Simulation summary

According to r²SCAN+rVV10, Fm-3m CdF2(110) on I-42m Cu2HgGeS4(110) has a work of separation of 0.851 J m⁻², a shortest interfacial contact distance of 2.01 angstrom and an interface dipole of -1.48 eV.
At the r²SCAN+rVV10 level, P63/mmc Mg(0001) on Cmcm ScSi(010) shows a work of separation of 1.36 J m⁻², a shortest interfacial contact distance of 2.77 angstrom and a contact potential of 1.21 eV.
According to r²SCAN+rVV10, P4/mmm K2PtCl4(100) on P-3m1 La2O3(0001) has a work of separation of 0.254 J m⁻², a shortest interfacial contact distance of 2.84 angstrom and an interface dipole of -1.23 eV.
According to r²SCAN+rVV10, rhombohedral CrGeTe$_{3}$(0001) covered by rhombohedral NaHoS$_{2}$(0001) has a work of separation of 0.301 J m⁻², a shortest interfacial contact distance of 3.26 angstrom and an interface dipole of -1.16 eV.